Q: What does HSE06 give for the F dopant at the O site of amorphous Ga-Zn-O with cation ratio Ga:Zn = 2:1 (remark: a learned potential made the glass; not checked against measurements)?
A: The standard deviation over sites of the reaction energy of filling the O vacancy (from ½F2, charge 0 when empty and +1 when filled, Fermi level at the conduction band minimum) is 0.41 eV and the standard deviation over sites of the reaction energy of filling the O vacancy (from ½F2, charge +2 when empty and +1 when filled, Fermi level at the conduction band minimum) is 0.47 eV.

Task: estimate the HSE06 result for the Cl dopant at the O site of amorphous Ga-Zn-O with cation ratio Ga:Zn = 5:1 (remark: a learned potential made the glass; not checked against measurements; the sites that gave a value needn't be typical).
Answer: standard deviation over sites of the reaction energy of filling the O vacancy (from ½Cl2, charge +2 when empty and +1 when filled, Fermi level at the conduction band minimum) 0.71 eV